First-principles data

compound  space group  case  method  average nearest-neighbor distance [angstrom]  slab thickness between the outermost nuclei [angstrom]  minimum nearest-neighbour distance [angstrom]
(001) ordered W0.5Mo0.5 surface  No. 11  film 10.3 angstroms in thickness  PBEsol  2.585  8.597  2.499